First-principles data

Formula & System & Method & Remark & ⁷¹Ga QCC (C_Q) [MHz] \\
\hline
amorphous InGaZnO$_4$ (a-InGaZnO$_4$) & Ga atom (bonded to 4 O; to 5 O without the defect; 2.39 Å from the defect) at an O vacancy (charge 0; the missing O was bonded to 2 In, 1 Ga and 1 Zn; nearest metals In at 2.1 Å, Zn at 2.2 Å, In at 2.3 Å, Ga at 2.4 Å and Zn at 3.3 Å) & HSE06 on r2SCAN geometries & such values missed their lab check; a learned potential made the glass & 39.1 \\